First-principles data

tetragonal Tl2MnSiS4 [I-42m]
functional: GGA-PBEsol
atomic volume: 22.7 Å³ per atom

trigonal Pt5Co2SiGe3 [P3m1]
functional: GGA-PBEsol
atomic volume: 14.8 Å³ per atom

Nb4VB6 [Cmmm]
functional: SOGGA11
atomic volume: 10.6 Å³ per atom

trigonal YZrSbO6 [P312]
functional: SevenNet-l3i5 (machine-learned potential)
atomic volume: 13.8 Å³ per atom

tetragonal Ba2VInAl2S8 [P-42m]
functional: PET-OMat-S (machine-learned potential)
atomic volume: 27.8 Å³ per atom

monoclinic V10Ru [C2/m]
functional: HSE
atomic volume: 13.0 Å³ per atom

tetragonal V2GaS4 [I41/amd], -1% strain applied along the [110] axis
functional: r²SCAN
atomic volume: 18.2 Å³ per atom

monoclinic silicon tetrahydride [C2/c]
functional: PBEsol+D3
remark: doubtful: it relaxed to a cell whose proportions differ from the given one's by over 8%
atomic volume: 11.1 Å³ per atom

Hf3Ni3Ge2Si [P-62m], +1.2% biaxial strain in the (10-10) plane
functional: GGA-PBEsol
atomic volume: 14.8 Å³ per atom

tetragonal CaAl2Sb [P4/mmm]
functional: GGA-PBEsol
atomic volume: 21.9 Å³ per atom

CaSnS2 [P4/mmm]
functional: PET-OMat-S+D3(BJ) (machine-learned potential)
atomic volume: 23.4 Å³ per atom

BeMgO2 [I-42d]
functional: r²SCAN
atomic volume: 9.0 Å³ per atom